Calculated properties

Formula & Space group & System & Theory & Remark & Result \\
\hline
orthorhombic In5P2AsSb2 & Imm2 & (100)-oriented surface, film 4.4 angstroms in thickness & HSE06 & - & calculated direct gap Eg,dir 2.096 eV \\
Nb3Si2 & P4/mbm & Bi substituting for Si, 1 in 12 & r2SCAN-L & doubtful: it includes the strain energy of another functional's geometry & substitution energy E_sub 3.83 eV \\